Calculated properties

Compound  Space group  Case  Functional  Remark  Result  lab value
orthorhombic ordered Sr₀.₅Ca₀.₅PbTe₂  Imma, no. 74  Imma-type order, 46% pairs of dissimilar atoms  HSE06  -  energy relative to the P2/m ordering 0.079 meV/atom  -
hexagonal CuAlSe₂  P6₃/mmc, no. 194  -  HSE06  -  theoretical electronic band gap 1.89 eV  CuAlSe2 (I-42d): band gap = 2.6 eV
tetragonal PtCo₃Al₄  P4/mmm, no. 123  -  MACE-MPA-0 (machine-learned potential)  without LO-TO splitting  highest Γ-point phonon frequency 363 cm-1  -
monoclinic Pd₇Al₃  C2/m, no. 12  -  EAM (force field)  -  atomic volume 15.3 Å³/atom  -
monoclinic HfZn₃AlGa₂  C2/c, no. 15  -  PBEsol  -  formation energy -0.18 eV per atom  -
orthorhombic SrCuO₂  -  [010] axis strained uniaxially by +1%  PBEsol  -  N(E) within ~0.2 eV of E_F 0.732 states/eV per atom; spin polarization ratio near the Fermi energy -1.44 %; largest on-site spin moment 0.095 μB  -
tetragonal RuO₄  I4̄2m, no. 121  -  HSE06+D3  -  theoretical electronic band gap 3.79 eV  -
rhombohedral Cu₃Se₂  R32, no. 155  -  r2SCAN  -  lattice parameter along the a axis 6.263 angstrom; unit-cell edge length c 7.421 angstrom; mass density 6.888 g/cc; mean nearest-neighbour distance 2.458 angstrom; shortest Se–neighbor distance in the first coordination shell 2.458 angstrom; maximum first-shell Se–neighbour separation r_max 2.508 angstrom  Cu3Se2 (umangite, tetragonal, P-421m): density = 6.604 g/cm³ (298 K, natural mineral)
orthorhombic ordered In₀.₆Ga₀.₄P₀.₄As₀.₆  Imm2, no. 44  biaxial ε_∥ = -3.6%, (010) plane  PBEsol  -  atomic volume 23.7 Å³/atom  -
LiCoN  Pmn21  +4.5% biaxial strain in the (010) plane, other dimensions held  MACE-MPA-0 (machine-learned potential)  -  strain energy E_s 23.05 meV/atom; mean in-plane stress (negative in compression) 7.561 GPa  -
cubic CuInSn  F4̄3m, no. 216  -  PBEsol  -  N(E) within ~0.2 eV of E_F 0.363 states/eV per atom; Fermi-surface average of v_F 11.74 10⁵ m/s  -
cubic CaO  Pm3̄m, no. 221  -  HSE06  -  lattice parameter along the a axis 2.914 angstrom; mass density 3.762 g/cc; mean nearest-neighbour distance 2.524 angstrom; shortest Ca–neighbor distance in the first coordination shell 2.524 angstrom; maximum first-shell Ca–neighbour separation r_max 2.524 angstrom  CaO (Fm-3m): density = 3.3 g/cm³ (298 K)
monoclinic Al₇P₆Sb  Cm, no. 8  [010] axis strained uniaxially by -0.75%  PET-OMat-S (machine-learned potential)  -  atomic volume 21.9 Å³/atom  -
monoclinic HfSn₂PtSe₈  P2/m, no. 10  -  HSE06+D3(BJ)  -  theoretical electronic band gap 0.86 eV  -
tetragonal Cs₂GeClBr₅  I4mm, no. 107  -  PET-OMat-S (machine-learned potential)  -  atomic volume 37.3 Å³/atom  -
orthorhombic Ni₃AuCu₂Sn₂  Amm2, no. 38  [001] axis strained uniaxially by +3%  r2SCAN  -  lattice parameter along the a axis 4.247 angstrom; cell parameter along the b axis 5.573 angstrom; unit-cell edge length c 9.647 angstrom; mass density 10.73 g/cc; mean nearest-neighbour distance 2.591 angstrom; shortest Cu–neighbor distance in the first coordination shell 2.494 angstrom  -
cubic TiMnCoSn  F4̄3m, no. 216  -  PBEsol  -  softest optical mode frequency at q = 0 (negative if unstable) 226.3 cm-1  -
orthorhombic NbRh₅  Cmmm, no. 65  biaxial ε_∥ = -2.4%, (010) plane  MACE-MPA-0 (machine-learned potential)  -  strain energy E_s 21.83 meV/atom; mean in-plane stress (negative in compression) -10.32 GPa  -
rhombohedral Pb₂GeCl₆  R3̄m, no. 166  -  r2SCAN+rVV10  -  theoretical electronic band gap 2.46 eV  -
monoclinic Ag₂ZnS₂  P2₁/c, no. 14  -  PET-OMAD-S (machine-learned potential)  -  atomic volume 18.5 Å³/atom  -
orthorhombic InGa₃Al₂N₆  C222, no. 21  (001) biaxial strain, ε_∥ = -3%, ε_⊥ = 0  evGW0@PBEsol  -  theoretical lowest direct bandgap 3.417 eV  -
rhombohedral CaCuF₆  R3̄, no. 148  -  SevenNet-0 (machine-learned potential)  -  softest optical mode frequency at q = 0 (negative if unstable) 91.61 cm-1  -
Ti2NbWC3  Cm  +1.2% biaxial strain in the (001) plane  PBEsol  -  strain energy E_s 4.513 meV/atom; mean in-plane stress (negative in compression) 5.290 GPa  -
tetragonal ordered LaNiSn₀.₅Si₀.₅N  P4mm, no. 99  -  r2SCAN-L  -  N(E) within ~0.2 eV of E_F 0.474 states/eV per atom  -